First-principles data

Task: estimate the HSE06 ΔSCF result for a Ga atom (bonded to 3 O at 1.83 to 1.89 Å and 1 N at 1.91 Å; bonded to the added N; 2.7 Å into the amorphous InGaZnO4 from the interface) at an O vacancy with added N (charge 0; spin moment 1 μB; 1.3 Å into the amorphous InGaZnO4 from the interface) in a stack of amorphous SiO2 on amorphous InGaZnO4 (remark: atoms' shifts narrowly missed their lab check; one small model of the interface; the mean of any spin-split line).
Answer: Ga 2p BE shift vs. the same atom without the defect -0.04 eV

Q: What does RPBE//rev-vdW-DF2 give for N2H4* + F* → NH2NH* + HF* on Ir(100) (remark: not checked against measurements)?
A: The reaction energy with each species adsorbed separately is -0.10 eV.

Task: estimate the HSE06 + one-dimensional multiphonon theory result for In on Hf's site next to interstitial H in monoclinic HfO2 (P21/c) (net spin 1 μB at charge -1 and 0 μB at charge -2, in a metastable form at charge -1) (remark: one charge is never the lowest (negative U); the pair isn't bound at some charges; the host also self-traps holes; other routes probably dominate; depends on where the coupling is taken; such values missed their lab check badly, and real capture can be far faster).
Answer: hole trapping cross-section at 300 K, direct multiphonon mechanism, trap charge -2 before capture 2.2e-16 cm², hole trapping cross-section at 150 K, direct multiphonon mechanism, trap charge -2 before capture 1.2e-16 cm², hole trapping cross-section at 450 K, direct multiphonon mechanism, trap charge -2 before capture 5.9e-16 cm², hole capture coefficient Cp at 300 K by direct multiphonon capture, initial charge state -2 1.5e-09 cm³/s and activation energy of the hole capture cross section near 300 K for charge state -2 0.05 eV

Task: estimate the HSE06-D3(BJ)//r2SCAN+rVV10 result for the reaction Ga-O-H* + SiH(NMe2)3 → Ga-O-SiH(NMe2)2* + HNMe2 (next cycle's ligand exchange; following O-H* + GaMe3 → O-GaMe2* + CH4 and then O-GaMe2* + H2O → O-GaMe(OH)* + CH4 and then O-GaMe(OH)* + H2O → O-Ga(OH)2* + CH4; the grafted Ga is bonded to one O and one OH of the surface) on α-cristobalite SiO2(101) surface with 4.9 single silanol groups/nm² (1.63 nm² supercell) (remark: r2SCAN+rVV10 missed its lab check on barriers; a barrierless path may exist; a higher saddle may lie on the way; a lower path may exist; the starting surface has a lower form).
Answer: intrinsic activation energy (adsorbed state to transition state) 0.94 eV and ΔE‡ relative to separated reactants -0.35 eV

Task: estimate the HSE06-D3(BJ)//r2SCAN+rVV10 result for the reaction AsH2C(CH3)3(g) + CH3* → AsHC(CH3)3* + CH4(g) (exchange with a surface group; the molecule's H atom bonds to the surface group's C atom, and the rest of the molecule stays on the surface) at a surface Ga atom on GaAs(111)A-2×2, otherwise clean (next to an H-covered As atom, in-plane cell area 1.66 nm²) (remark: not checked against measurements).
Answer: ΔE‡ (from the adsorbed state) 1.15 eV, apparent activation energy (TS relative to the separated reactants) 0.02 eV and energy barrier of the reverse surface reaction, from adsorbed products 1.43 eV

Q: What does r2SCAN meta-GGA give for C_P at the In core of the 30° Shockley partial dislocation in InP (F-43m, #216) (Burgers vector 1/6⟨112⟩, line along ⟨110⟩, glide plane (111), core structure: glide set, with its core atoms paired along the line, one defect per 16.7 Å of line) (remark: not checked against measurements; includes the potential of a charged line, which depends on the cell)?
A: The (+1/-1) transition level above the bulk valence band maximum for the defect at the dislocation core is 0.89 eV.

Q: What does r2SCAN on r2SCAN+rVV10 geometries give for a surface Ga atom (bonded to 3 N, and to N of the adsorbate; 0.1 Å below the adsorbate-free surface's top heavy atom; one of 2 alike) beside intact adsorbed N2H4 on bare GaN(10-10) surface (surface concentration Γ = 1.01 nm⁻²)?
A: The Ga Bader charge (ground state) is 1.58 e and the Bader charge on Ga in the core-hole state, including the charge of the hole is 1.88 e.

Q: What does transition-state theory on r2SCAN+rVV10 give for a single Pd adatom at a triangular-microfacet step edge (B step) on the (111) face of Au (remark: this method missed its lab check on barriers; only a scale, as the barrier is under 3 kT)?
A: The terrace diffusion hop rate per path at 100 °C is 2e+11 s⁻¹, the terrace diffusion hop rate per path at 250 °C is 4.1e+11 s⁻¹ and the terrace diffusion hop rate per path at 400 °C is 6e+11 s⁻¹.

Task: estimate the DD-r2SCAN result for the N_O defect in C-type Sc2O3 (μ_tot(q = +4) = 1 μB, μ_tot(q = +3) = 2 μB, q = +4 in a metastable atomic configuration) (remark: may be a broken-symmetry spin state; one charge is never the lowest (negative U); an unsure charge correction; such values missed their lab check).
Answer: relaxation energy in charge state +4, from the equilibrium geometry of charge state +3 0.91 eV, Huang–Rhys factor S for relaxation in charge state +4 from the geometry of charge state +3 19, effective phonon energy ħΩ in charge state +4, along the +4/+3 configuration coordinate 41 meV, relaxation energy in charge state +3, from the equilibrium geometry of charge state +4 1.51 eV, Huang–Rhys factor S for relaxation in charge state +3 from the geometry of charge state +4 28 and effective phonon energy ħΩ in charge state +3, along the +4/+3 configuration coordinate 50 meV

Task: estimate the r2SCAN meta-GGA result for MgZnO2, Pmc2₁ phase, with 6.25% of Zn replaced by Al (1.3 × 10^21 cm^-3) (ordered-alloy model without spin-orbit coupling, periodic arrangement of neutral dopant atoms, undoped bulk r2SCAN cell dimensions) (remark: the same calculation in HSE06 missed its lab check).
Answer: m*_opt along a (rigid-band model of the undoped host at the same electron density) 0.496 m_e, rigid-band optical effective mass of the undoped host along the b axis at the same electron density 0.516 m_e and optical effective mass for E ∥ c (pure host, rigid bands, equal electron count) 0.505 m_e

Task: estimate the r2SCAN meta-GGA result for an N vacancy near the interface of Si3N4 on polar Al0.25Ga0.75N surfaces (1.5 Å into the a-Si3N4 layer from interface 1 with the (0001) metal face of Al0.25Ga0.75N, bonded to 1 Ga and 2 Si) (remark: one site in one model; the defect moves or rebonds away from this site; not converged with the cell's size; the same calculation in HSE06 missed its lab check).
Answer: ε(+1/-1) − E_VBM, Al0.25Ga0.75N 1.84 eV

Task: estimate the ωB97M-V//ωB97X-D3(BJ) result for the DEA fragmentation e⁻ + Nb(tBu)Cl4 → tBu⁻ + NbCl4 in the gas phase (remark: not checked against measurements).
Answer: 0 K thermochemical threshold energy 1.25 eV

Task: estimate the ωB97M-V/SMD//B3LYP-D4 result for HOCl + GeH3(GeH3) → HCl + GeH3(OGeH3) (in water) (1 molar in pure water, molecules treated as undissociated, explicit solvent omitted) (remark: checked against only a few measurements).
Answer: ΔrG(25 °C) -261.8 kJ/mol and change in electronic energy on reaction -264.4 kJ/mol

Task: estimate the r2SCAN+rVV10 result for the Fe_6 cluster on a 1T-HfS2 monolayer (energetically best mounded or standing shape).
Answer: shortest Fe-Fe distance in the cluster 2.37 Å, distance to the nearest surface S atom 2.13 Å, sum of the Bader charges of the cluster atoms 2.19 e, μ_spin(cluster), Hirshfeld 16.0 μ_B and adhesion energy relative to the free cluster frozen in its supported geometry (positive = bound) 8.16 eV

Task: estimate the LAK ΔSCF on r2SCAN geometries result for amorphous In-Ga-Zn oxide (In:Ga:Zn = 1:2:1) (defect-free) (remark: such values missed their lab check; a learned potential made the glass).
Answer: highest value over 8 quenched samples of the change in the mean O 1s less In 3d binding-energy difference relative to crystalline In2O3 0.31 eV, 1σ spread of the change in the mean binding energy difference (O 1s − In 3d) across 8 quenched samples 0.08 eV, ensemble-mean change over 8 quenched samples in the average O 1s minus Zn 2p binding-energy separation relative to crystalline ZnO -0.24 eV, sample-minus-crystalline ZnO shift in the mean O 1s − Zn 2p binding-energy difference, min over 8 quenched samples -0.37 eV, highest value over 8 quenched samples of the change in the mean O 1s less Zn 2p binding-energy difference relative to crystalline ZnO -0.14 eV and 1σ spread of the change in the mean binding energy difference (O 1s − Zn 2p) across 8 quenched samples 0.07 eV

Task: estimate the r2SCAN ΔSCF result for an O atom (bonded to 3 Hf at 2.07 to 2.45 Å and 1 Ti at 2.10 Å; 3.3 Å from the defect's centre; 2.0 Å into the amorphous HfO2 from the electrode's outer plane) at interstitial H (4.0 Å into the amorphous HfO2 from the electrode's outer plane) in a stack of pair of (001) TiN electrodes separated by amorphous HfO2 and amorphous SiO2 (stack enriched in O by 1.7 atoms/nm²) (remark: atoms' shifts narrowly missed their lab check; one small model of the interface; the stack has a lower, rebuilt form; includes a wider rearrangement of the stack; the shift's zero is unsure by a few tenths of an eV).
Answer: O 1s core-level shift relative to the mean binding energy 3 to 5.5 Å from the metal in defect-free amorphous HfO2 -0.32 eV